Simulation summary

TiO₂ (amorphous), reaction Ti-O + HF → Ti-F + H-O of one molecule with one Ti-O bond, site selected for a low-lying product state, Ti–O distance 1.79 Å, first shell of 5 O for the attacked Ti and 2 Ti for the leaving O, Ti–O–Ti = 138° / transition-state theory on r2SCAN+rVV10 (remark: not checked against measurements; a learned potential made the glass; other bonds change too; the search is unsure in glasses with a metal; the attacked bond doesn't fully break; no tunnelling or back reaction) / log10 of the rate constant in s⁻¹ (once the molecule is beside the bond, 400 °C): 8.6 / log10 of the rate per bond in s⁻¹ (in equilibrium with the gas at 1 bar, 400 °C): 3.8 / log10 of the rate constant in s⁻¹ (once the molecule is beside the bond, 900 °C): 10.4 / log10 of the rate per bond in s⁻¹ (in equilibrium with the gas at 1 bar, 900 °C): 4.6
Ni2 adsorbed on single-layer 1T-HfS₂, no reaction with the surface / HSE06+D3(BJ)//r2SCAN+rVV10 (remark: the same calculation in r2SCAN+rVV10 missed its lab check) / energy of the heaped or upright form less the flat-lying form: 2.08 eV